DFT results

crystal & space group & method & result \\
\hline
LaMg2AgAu4 & R-3m & DFT (r2SCAN) & per-atom electron population of the occupied La(5d) states 2.2; centroid of the occupied La 5d PDOS (EF = 0) -2.44 eV; per-atom electron population of the occupied La(4f) states 0.2; centroid of the occupied La 4f PDOS (EF = 0) -2.21 eV; per-atom electron population of the occupied Ag(4d) states 9.9; centroid of the occupied Ag 4d PDOS (EF = 0) -4.87 eV \\
AsP2BrO8 & C2/m & DFT (r2SCAN) & splitting of the top two valence bands 0.11 eV \\
C22H28N2O2S2 & C2 & r2SCAN+rVV10 & E_above_hull 185 meV per atom; cohesive energy 4.68 eV atom⁻¹; crystal density 1.36 g cm⁻³ \\
La2ScPd4Sb3 (lanthanum scandium palladium antimonide) & P-4m2 & DFT (r2SCAN) & partial DOS of La 5d states at EF per eV and La atom 0.63; partial DOS of La 4f states at EF per eV and La atom 0.099; partial DOS of Sc 3d states at EF per eV and Sc atom 0.74; partial DOS of Pd 4d states at EF per eV and Pd atom 0.17; partial DOS of Sb 5s states at EF per eV and Sb atom 0.016; partial DOS of Sb 5p states at EF per eV and Sb atom 0.26 \\
Sr-Ca-Rh-Zn compound SrCaRhZn & R3m & r2SCAN+rVV10 & elastic stiffness C11 73.0 GPa; elastic stiffness C12 41.9 GPa; elastic stiffness C13 13.5 GPa; elastic stiffness C33 29.4 GPa; elastic stiffness C44 7.1 GPa; elastic stiffness C14 2.4 GPa \\
Y-Mg-In compound Y2MgIn & Fm-3m & DFT (r2SCAN) & bulk elastic modulus 55 GPa \\
Hf5ZrC4 (hafnium zirconium carbide) & C2/m & DFT (r2SCAN) & bulk elastic modulus 178 GPa \\
La4P3 (lanthanum phosphide) & I-43d & r2SCAN+rVV10 & per-atom electron population of the occupied La(5d) states 2.2; per-atom electron population of the occupied La(4f) states 0.2; centroid of the occupied La 4f PDOS (EF = 0) -1.96 eV; per-atom electron population of the occupied P(3p) states 3.7; centroid of the occupied P 3p PDOS (EF = 0) -2.74 eV \\